Calculated properties

At the r²SCAN, for the best-conducting or the mean polarisation level, MgSn2S4 [Fd-3m] shows a first plasmon energy E_p (best-conducting or mean polarisation) of 1.19 eV.
According to evGW0, Li3Al4AsS6 [R3] has a computed band gap of 5.26 eV.
According to r²SCAN+rVV10, for the best-conducting or the mean polarisation, Sr₂GeMoO₆ [#123] (wavelength: 633, thickness: 10) has a first plasmon energy E_p (best-conducting or mean polarisation) of 0.92 eV.
According to strained cells' stresses (r²SCAN+rVV10), CsGaGe₂₈P₄ [#216] (temperature: 300, bands: hse06, carriers: electrons, doping: 19) has a P-wave modulus (AMSET input) of 113 GPa.